{"compound": "monoclinic Na2GeSe3", "space_group": "P21/c", "system": "S(Se) (site 2 of 3), 1/12 substitution", "method": "r2SCAN+D3(BJ)", "remark": "doubtful: it includes the strain energy of another functional's geometry", "substitutional energy [eV]": -0.26}
{"compound": "orthorhombic yttrium palladium selenide (Y7Pd2Se2)", "space_group": "Imm2", "method": "PBEsol", "cell volume per atom [Å3/atom]": 24.6}